Calculated properties

Formula; System; Method; Remark; Result
HfSi(210) surface step from H2O* + Cl* to HCl* + OH* (reaction on the Si-terminated slab, bulk cell b < c < a); -; optB88-vdW//rev-vdW-DF2; "the same calculation in rev-vdW-DF2 missed its lab check; freeing the products takes more than this barrier; no saddle was found on the path; a reactant or product has no intact minimum"; energy of the proposed path's top above the separately adsorbed reactants 1.14 eV
Na-Y co-doped h-BN-like ZnO (16.7% Na, 16.7% Y of cation sites), constrained to be planar; unstressed, disorder represented by a single Zn32Na8Y8O48 quasirandom cell; r²SCAN+rVV10; -; "effective coordination number of O 4.1; mean bond length of O 2.081 Å"
hydroxylated α-Al2O3(0001) slab bearing 15.3 bridging OH per square nanometer of surface; "band of the bend of CH bonded to two C (the 6th highest in wavenumber of 9 such; one mode per cell) at the reacting site after the step O-H* + SiPh(OMe)3 → O-SiPh(OMe)2* + MeOH, 1.4 nm² surface cell"; DFT (PBEsol); "such values missed their lab check in r2SCAN+rVV10; the product may have lower forms"; harmonic wavenumber 902 cm-1
oxidation in aqueous solution of the Si-Si bond in Si(OH)2-Si on an edge of a ten-silicon-atom cage capped with H, mimicking a (100) face, by H2O2 together with NH3; stepwise oxidation mechanism, with 3 additional explicit waters, etchant as a preformed complex at 1 M; PBE0-D3(BJ)/SMD//B3LYP-D4; this method missed its lab check; "Gibbs energy of the reactant complex relative to the separated reactants (25 °C) 6.8 kJ/mol; Gibbs energy of the first transition state relative to the separated reactants (Si-O forms, 25 °C) 45.7 kJ/mol; Gibbs energy of the intermediate relative to the separated reactants (adduct, 25 °C) 30.2 kJ/mol; Gibbs energy of the second transition state relative to the separated reactants (Si-O forms, Si-Si breaks, O-O breaks and H transfer, 25 °C) 38.5 kJ/mol; Gibbs energy of the product complex relative to the separated reactants (25 °C) -487.6 kJ/mol"
the reaction Ru(cod)(CO)3* → Ru(CO)3* + cod* on Ru(0001) precovered with 1.3 cod per nm²; 1.59 nm² cell, cod: 1,5-cyclooctadiene; r²SCAN+rVV10//rev-vdW-DF2; "the same calculation in rev-vdW-DF2 missed its lab check on clean surfaces' barriers; only an estimate, as no saddle converged"; "energy of the transition state relative to the gas-phase reactant -1.82 eV; energy of the transition state less that on the clean surface, both relative to the gas 0.75 eV"
nitrogen dangling bond with three Ga neighbours plus an added F atom, near the interface of Si3N4 grown on the polar faces of GaN; 1.1 Å from the Si3N4/N-face GaN(000-1) interface (interface 2), on the GaN side; HISS; "one site in one model; the site was built around H, so may be tight; a lower structure may be missing; the passivant doesn't stay bonded at the defect; the defect moves or rebonds away from this site; its depth differs with its charge; not checked against measurements"; "binding energy (positive if bound) relative to a free F atom (charge -1 before and after) 3.25 eV; binding energy (positive if bound) relative to a free F atom (Fermi level at mid-gap of GaN) 3.25 eV; binding energy (positive if bound) relative to a free F atom (Fermi level at the CBM of GaN) 5.13 eV"
AlI3* on Al/Rh-terminated RhAl(110) precovered with 4.9 I*/nm²; supercell area of 1.01 nm²; RPBE//rev-vdW-DF2; "the same calculation in rev-vdW-DF2 missed its lab check on clean surfaces; an adsorbed state may be short-lived"; adsorption energy (negative if bound) 1.40 eV
wurtzite AlN; vacancy–Ga complex (Vac_N–Ga_Al), N↑ − N↓ equivalent to 0 μB at q = +3 and 1 μB at q = +2; DD-r²SCAN; such barriers missed their lab check, and real ones can be far lower; "classical capture barrier from the configuration-coordinate curves (hole capture at charge +2) 0.01 eV; Marcus capture barrier (hole capture at charge +2) 0.00 eV"